With TM, we obtain for the cubic NbMnRuIr(110) surface (space group F-43m) (6.5 Å film) a calculated band gap of 0.00 eV. Calculations on a silicon dopant on an antimony site (4-fold site) in tetragonal La2Ni4GeSb3 (space group P-4m2) (1 in 12) with PBEsol yield a substitution energy of -0.46 eV. With r²SCAN+rVV10, we obtain for the tetragonal Sr2MnTeO6(100) surface (space group I4/m) (8.4 Å film) (remark: not the ground state) a work function of 5.14 eV. Calculations on orthorhombic CaTi2In3Ga (space group Fmm2) with r²SCAN yield a mean distance from In to its 11 nearest neighbours of 3.070 Å. With HSE06, we obtain for the tetragonal Ca2MgRh2(100) surface (space group P4/mbm) (13.9 Å film) a density of states within about 0.2 eV of the Fermi level of 0.208 states/eV per atom. Calculations on the (100) surface of Cd3Zn2SeTe4 (space group Imm2) (8.8 Å film) with MS0 (remark: doubtful: it includes the strain energy of another functional's geometry) yield a surface energy of 0.25 J/m2. Calculations on a zinc dopant on a gallium site (next to 1 In, 2 S and 1 Se) in a sheet of In3Ga3SSe5 (1 in 9) with BEEF-vdW yield an electron affinity of 5.71 eV. With PBEsol, we obtain for the trigonal BaOsCoO6(11-20) surface (space group P312) (7.6 Å film) (remark: doubtful) a surface energy of 0.86 J/m2. With MEAM (force field), we obtain for the tetragonal CrMn2Ni(110) surface (space group P4/mmm) (6.1 Å film) a surface energy of 1.70 J/m2. With SCAN, we obtain for tetragonal Sc8Sn4S15N (space group I4/mmm) (remark: doubtful: the average over energy may be far from the value at the Fermi level itself, and can even change the other way) a density of states within about 0.4 eV of the Fermi level of 0.260 states/eV per atom. Calculations on Sr3Au6Zn3AlGa2 (space group F222) with PBEsol yield a volume of 21.0 Å³/atom. Calculations on a nickel dopant on an iron site in tetragonal ScFeC2 (space group P4/nmm) (1 in 8) with PET-OMat-S (machine-learned potential) yield a substitution energy of -0.12 eV.